DFT results

BiO(AsO4) (space group C2/c, No. 15) / HSE06 / calculated band gap: 2.42 eV
intermetallic Y5MgAl3 (space group P6_3/mcm, No. 193) / r²SCAN / magnetic moment: 0.00 μB per atom
molybdenum technetium carbide (Mo2Tc2C3) (space group C2/m, No. 12) / r²SCAN / density ρ: 8.65 g cm⁻³ / energy relative to competing phases: 282 meV atom⁻¹ / cohesive energy: 6.51 eV atom⁻¹ / DOS(E_F): 0.53 per eV per atom
(100)-oriented SrCdB2O5 surface (space group C2/c, No. 15) / r²SCAN / surface energy γ: 0.83 J/m²
chalcopyrite ZnSnN2 / HSE06 / calculated band gap: 1.19 eV
MgNbIrZn (space group F-43m) / r²SCAN / E_f: -0.40 eV atom⁻¹
ScTc4Ge2 (space group P42/mnm) / PBEsol / E_f: -0.38 eV atom⁻¹
Li2GeSe3 (space group Cmc2_1, No. 36) / r2SCAN+rVV10 / shear modulus: 13 GPa / tensile modulus: 33 GPa
Sc3Ge2Te (space group Pmmn, No. 59) / r2SCAN+rVV10 / bulk modulus B_0: 75 GPa
hafnium cadmium boride (HfCdB) (space group P-3m1, No. 164) / r2SCAN+rVV10 / density ρ: 10.77 g cm⁻³ / energy relative to competing phases: 8 meV atom⁻¹ / cohesive energy: 5.35 eV atom⁻¹ / DOS(E_F): 0.21 per eV per atom
TiAs2O7 (space group C2) / r²SCAN / calculated band gap: 3.37 eV
yttrium hafnium nitride (Y7HfN8) (space group Fm-3m, No. 225) / r²SCAN / bulk modulus B_0: 184 GPa